First-principles data

| formula | symmetry | functional | calculated bandgap [eV] | measured |
|---|---|---|---|---|
| LuInO$_3$ | P6$_3$cm | HSE06 with spin-orbit coupling | 3.33 | - |
| As$_2$TeSe$_2$ | C2/m | HSE06 hybrid DFT | 1.00 | As2TeSe2 (amorphous): optical gap = 1.0 eV (298 K, photon energy where absorption coefficient is about 8 cm-1, optical transmission) |